Calculated properties

Within r²SCAN, Co$_3$Pu$_4$Ce (space group P4/mbm) is found to have a n(Ce 5d) per atom summed over filled states of 2.6, a barycentre of the filled part of the Ce 5d band referenced to the Fermi energy of -2.25 eV, a n(Ce 4f) per atom summed over filled states of 1.1, a barycentre of the filled part of the Ce 4f band referenced to the Fermi energy of -1.31 eV, a n(Pu 6d) per atom summed over filled states of 2.4 and a barycentre of the filled part of the Pu 6d band referenced to the Fermi energy of -2.12 eV.

FeTi$_5$Sb$_2$ (space group I4/mcm) was studied in r²SCAN, where its n(Sb 5p) per atom summed over filled states equals 3.8 and its barycentre of the filled part of the Sb 5p band referenced to the Fermi energy equals -3.83 eV.

SnMnZnO$_4$ (space group P4$_1$22) was studied in r2SCAN+U, where its n(Sn 5p) per atom summed over filled states equals 1.0, its centroid of the occupied Sn 5p PDOS (E$_{VBM}$ = 0) equals -4.96 eV, its n(O 2p) per atom summed over filled states equals 5.2 and its centroid of the occupied O 2p PDOS (E$_{VBM}$ = 0) equals -3.84 eV.

La$_4$PSeS$_2$ (space group P2/m) was studied in r2SCAN+rVV10, where its n(La 5d) per atom summed over filled states equals 2.0, its n(La 4f) per atom summed over filled states equals 0.2, its barycentre of the filled part of the La 4f band referenced to the Fermi energy equals -2.47 eV, its n(P 3p) per atom summed over filled states equals 3.7, its barycentre of the filled part of the P 3p band referenced to the Fermi energy equals -2.74 eV and its n(Se 4p) per atom summed over filled states equals 4.5.